Computed values

When CoCp2 adsorbed on bare monoclinic HfO2(-111) (coverage 0.76 per nm², intact) is calculated with r²SCAN+rVV10, the shortest bond from adsorbate C to surface Hf is 2.97 Å, the largest change in Co-C bond length on adsorption is -0.067 Å and the largest change in C-C bond length on adsorption is 0.027 Å.